| Crystal | Symmetry | System | Functional | Remark | Result |
|---|---|---|---|---|---|
| orthorhombic TiAuIn | Cmcm | - | PBEsol | - | VRH shear modulus G 47.20 GPa; Hill-averaged Young's modulus 126.4 GPa; ν (Hill average) 0.339; longitudinal sound speed in the polycrystalline material 4.186 km/s; transverse elastic wave velocity in the polycrystal 2.068 km/s; Debye characteristic temperature from elastic data 263.6 K |
| orthorhombic Ti2CrCN2 | Immm | neutral antisite chromium on the titanium sublattice (Cr_Ti), 30-atom host supercell | PBEsol+DMFT | - | highest long-lived on-site d-electron moment in the paramagnetic (PM) phase 2.167 μ_B; instantaneous d-shell moment (maximum over sites) 2.635 μ_B |
| LaCo2As2 | I4/mmm | (101) surface, 3.7 Å film | PBEsol | - | work function Φ 4.62 eV |
| orthorhombic La2STe2 | Cmc21 | - | HSE06 | - | theoretical maximum gap around the Fermi energy 1.881 eV; theoretical energy gap between occupied and unoccupied states 1.881 eV |
| orthorhombic LaPtAuAl5 | Imm2 | - | r2SCAN | - | unit-cell parameter a 4.159 Å; length of lattice vector b 7.301 Å; cell length c 9.961 Å; ρ_calc 7.311 g/cm³; mean nearest-neighbour (NN) spacing 2.579 Å; shortest interatomic distance 2.397 Å |
| hexagonal Ag2PdSn | P-6m2 | cadmium on the palladium site (Cd_Pd), substituted fraction x = 1/9 | r2SCAN+SOC | doubtful | DOS within ~0.4 eV of E_F 0.431 states/eV per atom |
| monoclinic MgSb2F8 | C2/m | - | HSE06+D3 | - | electron band mass 1.26 m_0 |
| orthorhombic BaMg2Te3 | Immm | - | PBEsol | - | V/N 32.2 Å3/atom |
| Sn4PtS10 | P-3m1 | neutral S vacancy (site 4 of 5), 45-atom cell, from the pure elements | MACE-MPA-0+D3(BJ) (machine-learned potential) | - | defect formation energy 1.88 eV |
| orthorhombic V15Co | Cmmm | manganese on the vanadium site (Mn_V) (site 2 of 7), dopant: Mn, 6.67% | AM05 | - | DOS within ~0.4 eV of E_F 1.330 states/eV per atom |
| tetragonal Rb5AuO2Po | P4/mmm | neutral vacancy on the rubidium sublattice (V_Rb) (10-fold site), 36-atom host supercell | AK13 | - | net spin magnetization integrated over the cell 1 μ_B; largest local magnetic moment (spin contribution) 0.104 μ_B |
| monoclinic Ti4Nb2CN5 | C2/m | oxygen on the nitrogen site (O_N) (site 3 of 3), substituted fraction x = 1/15 | PBEsol | - | ΔE_sub -1.57 eV |
| SbAsSSe2 | Cm | - | rMS-RPBEl | doubtful: it includes the strain energy of another functional's geometry | formation energy -0.08 eV/atom |
| rhombohedral ordered Hf3.5Zr0.5V3Fe3W2 | R3m | - | MACE-MPA-0 (machine-learned potential) | - | V/N 16.1 Å3/atom |
| orthorhombic PbSn3Te2Se2 | Cmmm | - | PBEsol | - | VRH shear modulus G 29.74 GPa; Hill-averaged Young's modulus 74.47 GPa; maximum zone-centre vibrational frequency of the computational cell 135.2 1/cm; ν (Hill average) 0.252; longitudinal sound speed in the polycrystalline material 3.610 km/s; transverse elastic wave velocity in the polycrystal 2.079 km/s |
| cubic chromium mononitride | - | silicon on the chromium site (Si_Cr), substituted fraction x = 1/16 | LDA | not the ground state; doubtful | net spin magnetization integrated over the cell 21.97 μ_B |
| Sb2Te5 | C2/m | - | rVV10 | - | formation energy 0.03 eV/atom |
| BaRh2Zn | R3m | neutral Zn vacancy, 32-atom cell, from the pure elements | r2SCAN | - | defect formation energy 1.92 eV |
| cubic TiPtCu4 | F-43m | - | HSE06 | - | bulk modulus K 173 GPa |
| (010)-oriented monoclinic Ti4TaRu surface | C2/m | t_film = 8.9 Å | optB88-vdW | doubtful: it includes the strain energy of another functional's geometry | specific surface energy 2.23 J/m^2 |
| triclinic MnVP2O8F2 | P-1 | neutral vacancy on the phosphorus sublattice (v_P), 28-atom host supercell | PBEsol | - | net spin magnetization integrated over the cell 3 μ_B; largest local magnetic moment (spin contribution) 1.341 μ_B |
| (10-11)-oriented rhombohedral Sr4S3 surface | R-3m | t_film = 7.3 Å | PBEsol | doubtful | DOS within ~0.2 eV of E_F 0.519 states/eV per atom |
| monoclinic ordered In0.5Ga0.5Se0.875Te0.125 | Pm | lead on the indium site (Pb_In) (site 1 of 4), substituted fraction x = 1/8 | r2SCAN0 | doubtful | net spin magnetization integrated over the cell 0.500 μ_B; largest local magnetic moment (spin contribution) 0.087 μ_B |
| triclinic ordered Sc3SiTe1.5Se0.5 | P-1 | neutral antisite scandium on the silicon sublattice (Sc_Si), 36-atom host supercell, chemical potentials taken from the elemental phases | r2SCAN+SOC | doubtful: it includes the strain energy of another functional's geometry | defect formation energy 4.05 eV |